According to DFT (PBEsol), a (100)-oriented surface of MnPt2Cu6 in C2/m (5.3 Å thin film) (remark: not the ground state) has a N(E) within ~0.2 eV of EF of 0.425 states/eV per atom, a spin polarization near the Fermi level of -18.03 % and a maximum atom-resolved spin moment of 3.575 Bohr magnetons.